According to PBEsol, ordered In$_{0.8}$Ga$_{0.2}$P (Imm2, orthorhombic) (remark: without LO-TO splitting) has a highest zone-center phonon of 350 cm-1.

According to PBEsol, ordered InAs$_{0.4}$Sb$_{0.6}$ (R3m, rhombohedral) (remark: without LO-TO splitting) has a highest zone-center phonon of 205 cm-1.